* ScZrTiTaO8 in I-4: DFT (r2SCAN) (remark: doubtful: it includes the strain energy of another functional's geometry) enthalpy of mixing ΔH_mix from the I4̄ end members ScTi₂TaO₈ and ScZr₂TaO₈ 21.57 meV per atom